Task: estimate the a dielectric-dependent hybrid+SOC result for the β-(InxGa1−x)2O3 (x = 0.125)/β-Al0.5In0.25Ga1.25O3 heterojunction (substrate: β-In0.25Ga1.75O3(001)).
Answer: conduction band offset (β-Al0.5In0.25Ga1.25O3 relative to β-In0.25Ga1.75O3) 0.324 eV, calculated bandgap of β-In0.25Ga1.75O3 4.74 eV and calculated bandgap of β-Al0.5In0.25Ga1.25O3 4.98 eV

Task: estimate the r2SCAN+rVV10 with HSE06 band edges result for Fm-3m CaS(100) on R-3m CaUO4(01-12).
Answer: valence band offset (CaS relative to CaUO4) 1.97 eV and conduction band offset (CaS relative to CaUO4) 1.78 eV

Task: estimate the r2SCAN+rVV10 result for Pnnm NiSb2(010) on R-3m MgAl2Se4(0001) (remark: this method failed a lab check: work of separation).
Answer: separation work 0.227 J/m²

Task: estimate the r2SCAN+rVV10 result for BaSe(100) covered by BiOF(001).
Answer: separation work 0.488 J/m², shortest interatomic distance across the interface 2.66 Å and interface dipole potential 0.106 eV

Task: estimate the r2SCAN+rVV10 result for Gd3BiO3(100) covered by Fe4N(100) (remark: this method failed a lab check: work of separation).
Answer: separation work 1.97 J/m²

Task: estimate the r2SCAN+rVV10 with HSE06 band edges result for P-3m1 BaMg2As2(0001) on P63/mmc MoTe2(0001).
Answer: valence band offset (BaMg2As2 relative to MoTe2) 0.467 eV and conduction band offset (BaMg2As2 relative to MoTe2) 0.832 eV

Q: What does r2SCAN+rVV10 give for Rh(111) covered by Nb3Si(110)?
A: The separation work is 5.91 J/m², the shortest interatomic distance across the interface is 2.43 Å and the work function of Nb3Si minus that of Rh is -0.714 eV.

Q: What does r2SCAN with HSE06 band edges give for a-ZrO2 with a LuV overlayer (remark: a learned potential made the glass; doubtful)?
A: The Schottky barrier Φ_p is 4.32 eV.

Q: What does r2SCAN+rVV10 give for a MoxW1−xSe2 (x = 0.5)/PtSeTe heterobilayer?
A: The interlayer binding energy per unit area is 15.9 meV/Å^2, the vertical distance between the layers is 3.67 Å and the interface dipole energy is 0.0762 eV.

Q: What does r2SCAN+rVV10 give for As2S3(010) covered by Au(110) (remark: this method failed a lab check: work of separation)?
A: The separation work is 0.803 J/m².

Task: estimate the r2SCAN result for Au3LaCa2 (space group P2_1/m).
Answer: elastic shear modulus 21 GPa and Young's modulus 56 GPa

Task: estimate the r2SCAN result for the interface between a-Ge0.5Nb0.5O1.37N0.59 and 4H-SiC (remark: a learned potential made the glass).
Answer: density ρ of the insulating film 4.10 g cm⁻³ and ε_inf (insulator) 4.24

Task: estimate the r2SCAN+rVV10 result for I41/amd NbBO4(110) on P21/c Pb2O3(10-1).
Answer: separation work 1.33 J/m², shortest interatomic distance across the interface 1.87 Å and interface dipole potential 1.31 eV

Q: What does r2SCAN+rVV10 give for BaMg2P2(10-11) covered by WP2(010), coincidence cell 2 (remark: this method failed a lab check: work of separation)?
A: The separation work is 0.696 J/m².

Q: What does r2SCAN with HSE06 band edges give for a-ZrO2 with a Ti overlayer (remark: a learned potential made the glass; doubtful)?
A: The Schottky barrier Φ_p is 4.17 eV.

Q: What does r2SCAN+rVV10 with HSE06 band edges give for the MgS(100)/Li3P(0001) heterojunction?
A: The valence band offset (MgS relative to Li3P) is -1.53 eV and the conduction band offset (MgS relative to Li3P) is 1.02 eV.